## Au2Ge2BiSb (Pm), uniaxial strain ε = -0.5% along [001]
WC results
density of states within about 0.2 eV of the Fermi level: 0.452 states/eV per atom

## AlCuCo (I4mm), -3.6% strain along [110], no Poisson relaxation
PBEsol results
density of states within about 0.2 eV of the Fermi level: 0.498 states/eV per atom
mean Fermi velocity: 3.772 10⁵ m/s
Drude plasma energy (mean over directions): 4.546 eV
resistivity times mean free path, ρλ (mean over directions): 11.35 10⁻¹⁶ Ω m²
energy relative to the unstrained cell: 16.13 meV/atom
uniaxial stress, positive in tension: -12.97 GPa